Calculated properties

formula, system, method, remark, shortest Cl(adsorbate)–Cu(surface) bond length [Å], Cl-Cu bond length to surface (max) [Å], perpendicular height above the outermost heavy atom of the adsorbate-free substrate [Å]
bare Cu(111) surface, "Cl atom (bonded to 3 Cu of the surface; one of 2 alike) of the adsorbed product of the step SiH2Cl* → SiH2* + Cl* (earlier: SiH2Cl2 dissociates at its bond to Cl), coverage 1.14 per nm²", r²SCAN+rVV10, the product may have lower forms, 2.32, 2.41, 1.9